Calculated properties

MoCl$_{5}$/SiHCl$_{3}$/H$_{2}$ thermal ALD of MoSi$_{2}$ on Si-terminated hexagonal MoSi$_{2}$(10$\bar{1}$1), doses: 10 Pa for 2 s then 100 Pa for 10 s then 100 Pa for 10 s, with 5 s purges
functional: a mean-field microkinetic model on optB88-vdW//rev-vdW-DF2 (worse than guessing on published processes)
remark: this model missed its lab check; some by-products' volatility is assumed; saturation is unsure, as dense layers rebuild the surface; etching; that may be false, as this functional puts deposition too far uphill
net Mo growth per cycle (200 °C): -0.20 atoms/nm²
net Si growth per cycle (200 °C): -0.39 atoms/nm²

thermal ALD of Mo on Mo(321) from MoO2(acac)2, then O2, doses: 10 Pa for 2 s then 100 Pa for 10 s, with 5 s purges, acac: acetylacetonate
functional: a mean-field microkinetic model on rev-vdW-DF2 (worse than guessing on published processes)
remark: this model missed its lab check; every site acts as a step edge in the model; the precursor already loosens a ligand as it lands; the model has no sink for the precursor's carbon, so any that stays limits growth; saturation is unsure, as dense layers rebuild the surface; no growth of Mo, with solid MoO2 favoured; that may be false, as this functional puts deposition too far uphill
net Mo growth per cycle (100 °C): 0.00 atoms/nm²
net Mo growth per cycle (200 °C): 0.00 atoms/nm²
net Mo growth per cycle (300 °C): 0.00 atoms/nm²
net Mo growth per cycle (400 °C): 0.00 atoms/nm²

MoOCl$_{4}$/Si$_{2}$Cl$_{6}$/H$_{2}$ thermal ALD of Mo$_{5}$Si$_{3}$ (dosed in that order) on Si-terminated Mo$_{5}$Si$_{3}$(110), doses: 10 Pa for 2 s then 100 Pa for 10 s then 100 Pa for 10 s, with 5 s purges
functional: a mean-field microkinetic model on r2SCAN+rVV10//rev-vdW-DF2 (worse than guessing on published processes)
remark: this model missed its lab check; some by-products' volatility is assumed; saturation is unsure, as dense layers rebuild the surface; no growth of Mo5Si3, with solid SiO2 favoured; that may be false, as this functional puts deposition too far uphill
net Mo growth per cycle (400 °C): 0.00 atoms/nm²
net Si growth per cycle (400 °C): 0.00 atoms/nm²

Mo$_{2}$N deposited by thermal ALD (MoBr$_{4}$ pulse, then (CH$_{3}$)$_{3}$CNH$_{2}$ pulse) on Mo/N-terminated β-Mo$_{2}$N(001), doses: 10 Pa for 2 s then 100 Pa for 10 s, with 5 s purges
functional: a mean-field microkinetic model on RPBE//rev-vdW-DF2 (worse than guessing on published processes)
remark: this model missed its lab check; the model lacks some of a nitride's states, so a lack of growth may be false; growth from the precursor alone may be false; no growth of Mo2N; that may be false, as this functional puts deposition too far uphill
net Mo growth per cycle (400 °C): 0.00 atoms/nm²
net N growth per cycle (400 °C): 0.00 atoms/nm²